According to LDA, MgSc2O4 (R3m) has a hole effective mass (harmonic mean over directions) of 3.113 m_e.
At the r2SCAN level, Be2Zn3CdSe2S2Te2 (P1) (remark: doubtful) shows a hole effective mass (harmonic mean over directions) of 0.529 m_e.
According to PBEsol, ZnCd4SSe4 (Imm2) has a hole effective mass (harmonic mean over directions) of 0.177 m_e, an arithmetic mean of the Voigt and Reuss shear moduli of 17.57 GPa, a Hill Young's modulus E_H of 47.72 GPa, a VRH Poisson's ratio of 0.358 and a polycrystalline longitudinal sound velocity of 3.811 km/s.
At the PBEsol level, Ba4SeTe3 (Pmmm) shows a hole effective mass (harmonic mean over directions) of 0.400 m_e, an arithmetic mean of the Voigt and Reuss shear moduli of 18.86 GPa, a Hill Young's modulus E_H of 47.69 GPa, a VRH Poisson's ratio of 0.264 and a polycrystalline longitudinal sound velocity of 3.356 km/s.
At the BEEF-vdW level, BiSbSe2Te (P21/m) shows a hole effective mass (harmonic mean over directions) of 0.647 m_e, an arithmetic mean of the Voigt and Reuss shear moduli of 8.77 GPa, a Hill Young's modulus E_H of 21.41 GPa and a VRH Poisson's ratio of 0.221.
At the LDA level, RbSrBiBr6 (P312) (remark: doubtful) shows a hole effective mass (harmonic mean over directions) of 3.310 m_e.
According to r2SCAN, RbClF (I4/mmm) (remark: doubtful) has a hole effective mass (harmonic mean over directions) of 3.727 m_e.
At the r2SCAN+D3(BJ) level, Bi3SbTe4Br4 (Cm) shows a hole effective mass (harmonic mean over directions) of 0.897 m_e, a highest Gamma-point phonon wavenumber of the calculated cell of 169.3 cm^-1 and an energy of mixing ΔE_mix (reference states: SbTeBr and BiTeBr, both in space group P21/m) of -1.506 meV per atom.
According to MVS, LiAg2Ga3O6 (C2/m) has a hole effective mass (harmonic mean over directions) of 1.456 m_e.
According to PBEsol, Sn3AsO4F3 (R3) (remark: doubtful: two programs disagree under PBEsol) has a hole effective mass (harmonic mean over directions) of 2.507 m_e.
According to PBEsol, Cd2AgGaTe4 (I-42m) has a hole effective mass (harmonic mean over directions) of 0.130 m_e, an arithmetic mean of the Voigt and Reuss shear moduli of 15.81 GPa, a Hill Young's modulus E_H of 42.47 GPa, an elastic constant C11 of 58.41 GPa and an elastic constant C12 of 38.28 GPa.
At the r2SCAN+D3(BJ) level, YGaSe3 (R3m) shows a hole effective mass (harmonic mean over directions) of 0.527 m_e.
At the EV93 level, CaPbO3 (C2/m) shows a hole effective mass (harmonic mean over directions) of 2.345 m_e.
At the LDA level, Ba6MgZnO8 (R32) (remark: doubtful) shows a hole effective mass (harmonic mean over directions) of 1.001 m_e.
According to PBEsol, HgZn2SeTe2 (Imm2) (remark: doubtful: the gap is so narrow that the bands may be inverted) has a hole effective mass (harmonic mean over directions) of 0.061 m_e.
According to WC, BeZnTe2 (P3m1) has a hole effective mass (harmonic mean over directions) of 0.293 m_e.